Calculated properties

According to transition-state theory on r2SCAN+rVV10, the reaction SiH4(g) → SiH3* + H* (dissociative adsorption) at two bonded surface atoms (bare Si and bare Si) on otherwise H-passivated Si(110) surface (surface supercell of 1.25 nm²) (remark: this method missed its lab check on barriers) has a base-10 logarithm of the rate constant (s⁻¹) at 800 °C, with the adsorbed state as the initial state of 10.4.